Calculated properties

[r²SCAN] AlZn4Ag (C2/c): shear modulus = 32.3 GPa, Young's modulus = 83.8 GPa, Poisson ratio = 0.30, density = 7.12 g/cm³, hydrostatic bulk modulus = 54.9 GPa, universal anisotropy index = 3.6
[r²SCAN] IrMo2V5 (I4/mmm): shear modulus = 106 GPa, Young's modulus = 279 GPa, Poisson ratio = 0.31, density = 9.62 g/cm³, hydrostatic bulk modulus = 248 GPa, universal anisotropy index = 0.47